First-principles data

| crystal | symmetry | case | functional | remark | result |
|---|---|---|---|---|---|
| TaS2 (tantalum sulfide) | - | nanosheet, double layer, 180° relative rotation, S facing a hollow of the other layer | LDA | - | workfunction 6.19 eV |
| HfZrTiSnO8 | C222 | 2 + 2 superlattice | PBEsol | - | mean atomic volume 13.3 Å³ per atom |
| Li3PSe2S2 | Fmm2 | 1 + 1 superlattice | PBE | - | theoretical band gap Eg 2.26 eV |
| NbS2 (niobium sulfide) | - | nanosheet, two monolayers stacked with a 180° twist, sulfur above sulfur | PBE | - | workfunction 6.21 eV |
| B2TaNbO8 | I-4m2, #119 | 1/1 SL | SevenNet-0 (machine-learned potential) | - | mean atomic volume 9.2 Å³ per atom |
| PbCl2 (lead chloride) | - | nanosheet, parallel-stacked bilayer, Cl on top of Cl | r2SCAN | - | valence band maximum below the vacuum level 7.68 eV |
| YTaSiGe | Pmc2_1, #26 | 1/1 SL | r2SCAN | - | enthalpy of formation -0.50 eV/atom |
| WSeS | P-6m2, #187 | 2/2 SL | PBE+D3(BJ) | - | bulk modulus B 62 GPa |
| BiSbSeTe2 | - | nanosheet | LDA (VWN) | - | theoretical band gap Eg 0.69 eV |
| Mg2Co2N (magnesium cobalt nitride) | P4/mmm, #123 | - | PBE | not the ground state | enthalpy of formation -0.02 eV/atom |
| InGaSeTe | - | nanosheet, 180°-twisted bilayer, Te-on-In stacking | optB88-vdW | doubtful | electron affinity 4.91 eV |
| Sn2GeSiO8 | Cmmm | - | MACE-MPA-0 (machine-learned potential) | - | mean atomic volume 10.6 Å³ per atom |
| Fe2PdPtNi4 intermetallic | Pmm2, #25 | 1/1 SL | EAM (force field) | - | θD from elastic constants 320.4 K |
| InBAl2Sb2P2 | Pmm2 | - | PW91 | - | theoretical band gap Eg 0.00 eV |
| In3GaTeSeS2 | P3m1, #156 | 1/1 SL | r²SCAN+D3(BJ) | - | enthalpy of formation -0.63 eV/atom |
| Al2NP | P3m1, #156 | - | PBE+SOC | - | theoretical band gap Eg 0.00 eV |
| ordered ZnSe0.5S0.5 | P3m1, #156 | 2/2 SL | AM05 | - | hole conductivity effective mass (directional harmonic mean) 0.340 m0 |
| Hf2ZrCB2 | P3m1, #156 | - | PBEsol | - | density ρ 9.972 g/cm³; mean nearest-neighbour (NN) spacing 2.340 Å; lattice parameter along the a axis 3.345 Å; lattice parameter c 8.283 Å; average distance d_avg from B to the 6 nearest atoms 2.401 Å |
| In2NAs | P3m1, #156 | - | PBEsol | - | theoretical band gap Eg 0.00 eV |
| TaWMo4 intermetallic | Cmmm, #65 | 1/1 SL | PET-MAD-S 1.6 (machine-learned potential) | - | VRH shear modulus G 97.31 GPa; Hill-averaged Young's modulus 248.5 GPa; Voigt-Reuss-Hill Poisson ratio ν_VRH 0.277; isotropic aggregate VP 4.954 km s⁻¹; transverse wave speed cT in a polycrystalline solid 2.752 km s⁻¹; θD from elastic constants 361.2 K |
| TaNbAsP | Imm2, #44 | - | PBE | - | enthalpy of formation -0.77 eV/atom |
| Al2Ga2P2AsSb | C2 | 1 + 1 superlattice | PBEsol | - | average distance d_avg from Ga to the 4 nearest atoms 2.459 Å; average distance d_avg from Al to the 4 nearest atoms 2.462 Å |
| Mg2CdAsP | Pmm2, #25 | 1/1 SL | PBEsol | - | enthalpy of formation -0.37 eV/atom |
| ZrS2 (zirconium sulfide) | - | nanosheet, bilayer, parallel stacking, S over Zr | PBE+D3(BJ) | - | electron affinity 5.46 eV |